Calculated properties

HSE06+D3(BJ) predicts that rhombohedral Sb2 Se2 Te1 (space group R-3m) (uniaxial strain ε = -1% along [0001]) has a calculated band gap of 0.49 eV.